O migration toward the Al/Sc-terminated (111) face of Al3Sc from just beneath it, 10.3 O/nm² adlayer (9/cell), weakest-bound atom, 2.15–4.3 Å deep → subsurface ≤ 2.15 Å deep, most stable site of each range, rest on the surface | RPBE on rescaled rev-vdW-DF2 geometries (remark: not checked against measurements; the layer reconstructs the surface, and other reconstructions may be lower; a lower minimum on the inner side makes the barrier from there higher) | overall activation energy (no ZPE) 0.39 eV
Ge(100)-(2×1), with one OH and one H on each dimer, and every OH on the same side of the row, reaction O-H* + Ti(OiPr)4 → O-Ti(OiPr)3* + iPrOH (first ligand exchange), 1.28 nm² cell | RPBE//r2SCAN+rVV10 (remark: r2SCAN+rVV10 missed its lab check on barriers) | ΔE‡_overall, largest rise from any state to a subsequent one, desorption step included 1.02 eV